Mg2GeO2S2 (Cm, No. 8) by HSE06@PBE => calculated VBM–CBM gap 2.2 eV
HfMoO5 (I4mm) by DFT (PBE) => cell volume per atom 19 Å³/atom
ordered Sn0.5Si0.5O2 (P2, No. 3) by DFT (PBEsol) => calculated VBM–CBM gap 2.2 eV
Ta-Al compound Ta3Al5 (Pmmm, No. 47), +4.5% shear, axes [010] and [001] by DFT (PBEsol) => DOS within ~0.2 eV of EF 0.502 states/eV per atom, energy relative to the unstrained structure 9.616 meV/atom, shear stress σs 4.266 GPa
rhenium molybdenum sulfide ReMoS4, freestanding sheet, uniaxial ΔL/L0 = +0.8% along the in-plane direction orthogonal to a shortest lattice vector by PBE+rVV10L => work function φ 4.5 eV
ordered MoS0.5Se1.5 (P-6m2, No. 187) by r²SCAN+D3(BJ) => crystal density 6.451 g/cc, mean nearest-neighbour distance 2.495 Å, a-axis lattice constant 3.267 Å, c lattice constant 25.67 Å, average Mo-site bond length (6 nearest neighbors) 2.495 Å
cesium cobalt zinc chloride Cs6CoZnCl10 (I-42m, No. 121), -0.8% axial strain in the [110] direction by PET-OMat-S (machine-learned potential) => cell volume per atom 36 Å³/atom
HfCaO2S (P4/mmm, No. 123) by WC => calculated VBM–CBM gap 2.1 eV